- ZrTi3O8 (Pm, no. 6): DFT-PBE average volume per atom 17.9 Å^3/atom
- Si3GeN4O2 (P1, no. 1): DFT-PBE average volume per atom 12.7 Å^3/atom
- Sc2Sb2SeTe5 (Cm, no. 8): DFT-PBEsol average volume per atom 27.0 Å^3/atom
- TaNbN2 (P-6m2, no. 187): DFT-PBE average volume per atom 10.9 Å^3/atom